1. junction between Cd0.8125Mg0.1875S0.125Te0.875 and ZnxMg1−xTe (x = 0.0625) (substrate: Zn0.0625Mg0.9375Te(001)): HSE06 + spin-orbit coupling electron barrier from the first layer into the second 0.980 eV, hole barrier from the first layer into the second 0.486 eV, theoretical first layer's gap 1.423 eV, theoretical second layer's gap 2.889 eV